DFT results

Task: estimate the DFT-LDA result for a 2D sheet of CdCl2-type NiO₂ (2-layer).
Answer: average electron effective mass 0.89 mₑ

Task: estimate the r2SCAN meta-GGA result for the BaAu₃Si (112̄0) surface (R3m, rhombohedral) (t_film = 16.9 Å).
Answer: nearest-neighbor distance averaged over all atoms 2.615 Å

Q: What does r2SCAN+D3(BJ) give for IrSnSe4 (C2/m)?
A: The mean interlayer distance is 5.622 Å.

Task: estimate the r2SCAN meta-GGA result for the (010) surface of PtNi2B (Cmcm) (8.3 Å film).
Answer: WF 5.24 eV

Q: What does DFT-LDA give for the point defect v_V⁰ (9-fold site) in V₃Te₂ (I4/mmm, tetragonal) (Te-rich environment, 25 atoms per supercell) (remark: doubtful: it includes the strain energy of another functional's geometry)?
A: The formation energy E_f is 1.50 eV.

Task: estimate the r2SCAN+rVV10 result for a thin (110)-oriented layer of NbO (approximately 10 Å thick, with Sb on the outermost Nb sites).
Answer: WF 4.25 eV

Task: estimate the r2SCAN meta-GGA result for the point defect Ir_Ru in La₅Ru₂ (P1̄, triclinic) (substitution level 1/8).
Answer: energy of substitution -1.13 eV

Task: estimate the r2SCAN meta-GGA result for the point defect V_Ru⁰ in Ta₂RuCo₃ (P6₃/mmc, hexagonal) (36-atom supercell).
Answer: electronic density of states near the Fermi level (within about 0.4 eV) 1.070 states/eV per atom, spin polarization near the Fermi level -12.60 %, net spin magnetic moment per cell 26.51 μB and largest atomic spin magnetic moment 1.755 μB

Q: What does SevenNet-l3i5 (machine-learned potential) give for the point defect Nᵢ⁰ in c-Hf₃N₄ (N-rich environment, 28 atoms per supercell)?
A: The formation energy E_f is 2.72 eV.

Q: What does AM05 give for the RhPd₅ (101) surface (P4/mmm, tetragonal) (t_film = 5.3 Å)?
A: The WF is 4.92 eV.

Task: estimate the DFT (PBEsol) result for TaMo₄CN₄ (P3m1, trigonal).
Answer: electronic density of states near the Fermi level (within about 0.4 eV) 0.393 states/eV per atom, Hill shear modulus 215.6 GPa, Young's modulus E in the Hill approximation 542.4 GPa, stiffness matrix element C11 670.3 GPa, stiffness matrix element C12 181.7 GPa and stiffness matrix element C13 217.5 GPa

Q: What does DFT (PBEsol) give for the (001) surface of TlCdBr3 (Pnma) (7.6 Å film)?
A: The EA is 3.14 eV.